The 24 Ga atoms in amorphous InGaZnO$_4$ quenched at 270 K/ps (pristine structure from quench run 3) was studied in r2SCAN (remark: not checked against measurements; a learned potential made the glass), where its initial-state σ(ΔE$_B$) of Ga 1s across atoms equals 0.26 eV, its minimum initial-state Ga 1s binding energy shift relative to the mean equals -0.48 eV and its max. initial-state Ga 1s BE shift (vs. the mean of these Ga atoms) equals 0.66 eV.